DFT results

When the reaction SiH3CH3(g) → SiH2CH3* + H* (dissociative adsorption) at two bonded surface atoms (bare Si and bare Si) on H-covered Si(110) surface, apart from the reacting sites (1.25 nm² surface cell) is calculated with RPBE//r2SCAN+rVV10 (remark: r2SCAN+rVV10 missed its lab check on barriers), the energy barrier measured from the adsorbed state is 0.37 eV, the ΔE‡ measured from the infinitely separated reactants is 0.47 eV, the reverse reaction barrier is 2.10 eV and the effective energy barrier (largest climb from any state to any later state on the path) is 0.47 eV.